PtSnSe2S2, two-dimensional (2D) nanosheet; HSEsol (remark: doubtful: it includes the strain energy of another functional's geometry); ΔE_mix vs. isostructural 2D SnPtS4 and 2D SnPtSe4 21.73 meV atom⁻¹
Pt2Sn2Se7S, two-dimensional (2D) nanosheet; PET-MAD-S 1.6 (machine-learned potential); ΔE_mix vs. isostructural 2D SnPtS4 and 2D SnPtSe4 5.120 meV atom⁻¹
Pt2Sn2Se5S3, two-dimensional (2D) nanosheet; PET-MAD-S 1.6 (machine-learned potential); ΔE_mix vs. isostructural 2D SnPtS4 and 2D SnPtSe4 13.21 meV atom⁻¹
PtSnSe3S, two-dimensional (2D) nanosheet; PBEsol; ΔE_mix vs. isostructural 2D SnPtS4 and 2D SnPtSe4 10.25 meV atom⁻¹
Sn2Pt2Se3S5, sheet; PBEsol (remark: doubtful: it includes the strain energy of another functional's geometry); ΔE_mix vs. isostructural 2D SnPtS4 and 2D SnPtSe4 15.23 meV atom⁻¹